Computed values

Crystal  Symmetry  Functional  Result  expt.
F3Tl  R-3c  r²SCAN  ρ_calc 6.92 g/cm^3; ΔE vs. competing phases 36 meV per atom; E_coh per atom 3.15 eV per atom  F3Tl (Pnma): density 8.65 g/cm³ (298 K)
CeBC3  Cmmm  PBE  maximum on-site magnetic moment 0.55 Bohr magnetons; volume magnetization μ0M 0.00 T; spin polarization ratio at the Fermi energy (absolute value) 0.0 %; lowest energy among non-FM spin configurations, referenced to FM -2 meV per magnetic atom  -